Computed values

V_O–NH complex near the a-SiO2/β-Ga2O3(-201) interface, 1.0 Å deep, β-Ga2O3 side of interface 1 | HISS (remark: one site in one model; the passivant doesn't stay bonded at the defect; not checked against measurements) | binding energy (positive if bound) relative to a free NH radical (charge +2 before and after) 1.85 eV | binding energy (positive if bound) relative to a free NH radical (charge +1 before and after) 5.21 eV | binding energy (positive if bound) relative to a free NH radical (charge 0 before and after) 7.57 eV | binding energy (positive if bound) relative to a free NH radical (Fermi level at mid-gap of β-Ga2O3) 4.02 eV | binding energy (positive if bound) relative to a free NH radical (Fermi level at the CBM of β-Ga2O3) 7.57 eV
NH-decorated oxygen vacancy close to the a-SiO2/a-InGaZnO4 interface in model 2, z = 1.3 Å into amorphous InGaZnO4, with z = 0 at interface 2 | HISS (remark: one site in one model; a lower structure may be missing; the passivant doesn't stay bonded at the defect; includes a wider rearrangement of the stack; an unsure charge correction; not checked against measurements) | binding energy (positive if bound) relative to a free NH radical (Fermi level at the VBM of amorphous InGaZnO4) 12.88 eV | binding energy (positive if bound) relative to a free NH radical (Fermi level at mid-gap of amorphous InGaZnO4) 5.78 eV